Computed values

r²SCAN predicts that Cr₂Ni₉Zn (space group P4/mmm, No. 123) has an average volume of chromium atoms by Bader partitioning of 9.7 Å3, an average volume of nickel atoms by Bader partitioning of 11.3 Å3 and an average volume of zinc atoms by Bader partitioning of 10.4 Å3.
r2SCAN+rVV10 predicts that CsBiS₂ (space group R3̄m, No. 166) has an electron effective mass m* of 0.28 mₑ.
r²SCAN predicts that BaSnGe (space group P3m1, No. 156) has a ∂E_g/∂p of -54.2 meV/GPa, a calculated hydrostatic deformation potential of the gap (dE_g/dlnV) of 2.23 eV, a calculated rate of change of the minimum vertical gap with the natural logarithm of volume of 0.23 eV and a hydrostatic bulk modulus of 41.1 GPa.
r2SCAN+U predicts that Mg₁₄ZnFeO₁₆ (space group P4/mmm, No. 123) has a largest sphere-integrated spin magnetic moment of 3.43 μB.
r2SCAN+U gives Na₂BaCuV₂O₈ (space group C2/c, No. 15) a μ_Cu of 0.72 μB.
r²SCAN predicts that Y₂ScRh₃ (space group Cmmm, No. 65) has a real dielectric function ε_1(633 nm) of -4.1 and an imaginary relative permittivity (2nk) at 633 nm of 9.7.
r2SCAN+rVV10 gives CsRb2I2Br (space group I4/mmm) a cesium 5p occupation number per atom of 6.0, a Cs 5p-band center vs. VBM (occupied states) of -6.79 eV, a rubidium 4p occupation number per atom of 6.0, a Rb 4p-band center vs. VBM (occupied states) of -9.36 eV, an iodine 5p occupation number per atom of 5.8 and an I 5p-band center vs. VBM (occupied states) of -0.41 eV.
r²SCAN predicts that VMoCr₂ (space group F4̄3m, No. 216) has a μ_V of -1.13 μB and a μ_Mo of 0.71 μB.